Calculated properties

AcCuSO6 (P312) was studied in r2SCAN+rVV10, where its formation energy from the elements equals -1.75 eV per atom.

Within BLYP, WAu5 (Cmmm) (remark: doubtful: it includes the strain energy of another functional's geometry) is found to have a formation energy from the elements of 0.44 eV per atom.